Computed values

* PtAu2Sn3 in R-3c, Ga substituting for Sn, 1 in 12: PET-OMAD-S (machine-learned potential) ΔE_sub 0.12 eV
* MgLaAg2 in P63/mmc, Cd substituting for Ag, 1 in 16: mBEEF (remark: doubtful: it includes the strain energy of another functional's geometry) ΔE_sub 0.05 eV
* monoclinic Sc3AlO6 in C2/m, Ti_Sc (5-fold site), substitution level 1/12: PET-OMat-S (machine-learned potential) ΔE_sub 1.48 eV
* cubic calcium metasilicate perovskite, Sb_Ca, substitution level 1/8: SevenNet-l3i5 (machine-learned potential) (remark: doubtful: the cell's symmetry or starting geometry may have kept it from a lower structure) ΔE_sub 6.75 eV
* hexagonal HfNiP in P-6m2, Al_Ni, substitution level 1/12: HSE ΔE_sub 2.09 eV
* monoclinic Mg2Zn2STe3 in Pm, As_S, substitution level 1/4: SevenNet-l3i5 (machine-learned potential) ΔE_sub 1.52 eV
* tetragonal CaZrMn4Si4 in P4/mmm, Ta_Zr, substitution level 1/4: r²SCAN+rVV10 ΔE_sub 1.76 eV
* tetragonal Pd12Zn3Bi in P4/mmm, Al_Zn (site 2 of 2), substitution level 1/6: r²SCAN+SOC (remark: doubtful: it includes the strain energy of another functional's geometry) ΔE_sub -1.16 eV